Simulation summary

compound & case & method & remark & Co-C distance at the transition state (a bond that the reaction breaks) [Å] & lower bound on the transition state's imaginary frequency [cm-1] \\
\hline
clean titanium (0001) surface & reaction CoCp(CO)2 → Co(C5H5)(CO)* + CO* (dissociative adsorption), 1.19 nm² cell & r2SCAN+rVV10 & r2SCAN+rVV10's magnetism here may be an artefact & 3.02 & 212 \\